DFT results

ThAu2Si2 (#139) by isotropic Eliashberg theory in PBEsol → isotropic Eliashberg T_c 0.3 K
RbKO (#216) by GGA-PBEsol → atomic volume 23.1 Å³/atom
CsGa2SnGe3Te2 (#38) by GGA-PBEsol → atomic volume 29.7 Å³/atom
NaPrCl4 (#143) by r2SCAN+rVV10 (remark: 4f levels left out) → calculated band-gap energy 4.95 eV